Calculated properties

r2SCAN predicts that Sn$_2$In$_3$AgS$_8$ (No. 160) has a formation energy of -0.57 eV per atom.
r2SCAN gives NpY$_2$CeO$_8$ (No. 47) a formation energy of -3.58 eV per atom.
r2SCAN+rVV10 predicts that NpMg$_2$Rb$_3$Se$_6$ (No. 12) has a formation energy of -1.43 eV per atom.
r2SCAN predicts that PtLaO$_3$ (No. 12) has a formation energy of -2.19 eV per atom.
r2SCAN gives PtRu$_5$Nb$_6$ (No. 12) a formation energy of -0.31 eV per atom.
r2SCAN gives Pt$_5$Ni$_4$Mo (No. 123) a formation energy of -0.17 eV per atom.
r2SCAN predicts that NiCo$_2$V (No. 123) has a formation energy of -0.10 eV per atom.
r2SCAN predicts that Y2Pd2In (P4/mbm) has a formation energy of -0.92 eV per atom.
r2SCAN+U predicts that Cr$_3$Mn$_3$O$_8$ (No. 12) has a formation energy of -2.26 eV per atom.
r2SCAN predicts that CdLi$_4$ (No. 12) has a formation energy of -0.14 eV per atom.
r2SCAN predicts that Pt$_3$Ni$_3$Mn$_2$ (No. 47) has a formation energy of -0.41 eV per atom.
r2SCAN gives MnZr$_3$Hf$_3$Te$_2$ (No. 189) a formation energy of -0.42 eV per atom.
r2SCAN predicts that Gd2GaGe (Amm2) has a formation energy of -0.88 eV per atom.
r2SCAN predicts that CoHf$_4$Ge (No. 124) has a formation energy of -0.43 eV per atom.
r2SCAN+rVV10 predicts that PbTlI$_2$Br (No. 63) has a formation energy of -0.83 eV per atom.
r2SCAN gives PuPtCdO$_6$ (No. 163) a formation energy of -1.64 eV per atom.
r2SCAN gives K$_2$CN$_4$O$_5$ (No. 14) a formation energy of -0.69 eV per atom.
r2SCAN predicts that Au$_3$IrSr$_6$ (No. 14) has a formation energy of -0.53 eV per atom.
r2SCAN predicts that InPt$_6$Pd$_2$ (No. 136) has a formation energy of -0.23 eV per atom.
r2SCAN predicts that BiAgOSe (No. 29) has a formation energy of -0.71 eV per atom.
r2SCAN gives Al$_2$Zn$_2$Ce (No. 139) a formation energy of -0.47 eV per atom.
r2SCAN gives PtMgCa$_2$Ba (No. 123) a formation energy of -0.46 eV per atom.
r2SCAN+rVV10 gives C6H4LiNO3 (C2/c, no. 15) a formation energy of -0.47 eV per atom.
r2SCAN+rVV10 predicts that Ca2GeTe3 (Immm) has a formation energy of -1.24 eV per atom.